| Compound | System | Functional | Remark | Result |
|---|---|---|---|---|
| tetragonal P42/nmc Hf<sub>0.5</sub>Zr<sub>0.5</sub>O<sub>2</sub> with Eu substituting 12.5% of the cation sites and charge-compensating vacancies on 3.12% of the O sites | fully relaxed, single Hf<sub>14</sub>Zr<sub>14</sub>Eu<sub>4</sub>O<sub>62</sub> SQS | DFT (LDA) | the same calculation in r2SCAN+rVV10 missed its lab check; the tetragonal cell is distorted, and is tetragonal only on average; nearer to cubic than to tetragonal | tr(ε^S)/3 (static, relative) 28.6; smallest principal component of the clamped static dielectric tensor 25.5; middle principal static relative permittivity at fixed strain 29.4; largest principal static relative permittivity ε^S 30.9 |
| Mo(PhEt)2/purge/HCOOH/purge sequence for thermal Mo ALD on Mo(321) | doses: 10 Pa for 2 s then 100 Pa for 10 s, with 5 s purges, PhEt: ethylbenzene | a mean-field microkinetic model on RPBE//rev-vdW-DF2 (worse than guessing on published processes) | this model missed its lab check; every site acts as a step edge in the model; the precursor already loosens a ligand as it lands; the model has no sink for the precursor's carbon, so any that stays limits growth; saturation is unsure, as dense layers rebuild the surface; no growth of Mo, with solid C favoured; that may be false, as this functional puts deposition too far uphill; the precursor alone deposits more if its residues can form a compound; a gap in growth may be false, as a full layer can jam in the model | net growth per cycle of molybdenum at a deposition temperature of 300 °C 0.00 atoms/nm²; net growth per cycle of molybdenum at a deposition temperature of 400 °C 0.00 atoms/nm² |
| Si(100)-(2×1):F with one F per dimer atom | etch step F2(g) → 2 F (together on the site's own Sn), with the surface's Si-Sn parted, and Si-F formed, and Sn-F parted (the first reaction of F2 near the Sn-Si dimer bond of (*Si)2(*SiF)SnF; Sn in place of the reacting Si atom), cell area 1.18 nm² | HSE06-D3(BJ)//r2SCAN+rVV10 | its k-points omit Γ, so the gap may be too wide | theoretical electronic gap of the starting thin slab model, counting surface states 1.84 eV; highest occupied level of the slab relative to the vacuum level before reaction -7.20 eV; vacuum-aligned LUMO level of the starting slab -5.36 eV; theoretical energy gap E<sub>g</sub> of the thin slab with its surface states after reaction, before product desorption 2.04 eV |
| adsorbate-free Cr<sub>2</sub>O<sub>3</sub>(01-12) | reaction Cr* + NbCl5(g) → [1 Nb in Cr's place, with 2 Cl adsorbed]* + CrCl3(g) at a top Cr atom (originally bonded to 5 O), 1.32 nm² supercell | RPBE//r2SCAN+rVV10 | not checked against measurements | reaction energy for the conversion step -0.84 eV |
| near-interfacial H_i defect in a heterostructure of HfO<sub>2</sub>/SiO<sub>2</sub> on Si<sub>0.5</sub>Ge<sub>0.5</sub>(001) epitaxially strained to Si | 0.6 Å into the amorphous SiO2 from interface 1, the upper (001) face of Si0.5Ge0.5 against SiO2, bonded to 1 Ge + 1 Si at charge +1, bonded to 1 Si at charge -1 | HISS | one site in one model; its rebonding leaves an atom further out short of a bond; its depth differs with its charge; the same calculation in HSE06 missed its lab check | energy of the +1/0 transition level relative to the valence-band edge of Si<sub>0.5</sub>Ge<sub>0.5</sub> 0.38 eV |
| rhombohedral perovskite lanthanum aluminum oxide | phosphorus interstitial (P<sub>i</sub>), in the energetically most favorable arrangement on its migration route | DFT-r2SCAN | rough, as the host's stress is far from linear; depends on the cell's size; a rival form or path lies close; not checked against measurements | lowest diagonal component of the elastic dipole tensor in its principal axes, for charge state -1 and a Fermi level at the valence band edge (positive if it swells the crystal) 28.8 eV; middle eigenvalue of the elastic dipole tensor, charge state -1, E<sub>F</sub> at the valence band maximum (positive for lattice expansion) 34.1 eV; largest principal elastic dipole component, q = -1, Fermi level referenced to and set at the VBM (positive sign for lattice dilation) 51.1 eV |
| Ru diffusion along the coincidence interface of Cu(111) with bcc Ta(110) | matched at 14:10 surface cells, rotated by 10.2°, Ta strained by 3.1% and -2.7% | DFT-r2SCAN | this method missed its lab check; an idealized interface; may depend on the cell's width | energy of the segregated solute minus that at its most stable site in bulk Cu -1.23 eV |
| gaseous Mo(C4H6)(CO)2 | name: (butadiene)dicarbonylmolybdenum | binary-encounter-Bethe (BEB) theory on Hartree-Fock orbitals with an ωB97M-V threshold | not checked against measurements | total electron impact ionisation cross-section at 8 eV 0.164 Å² |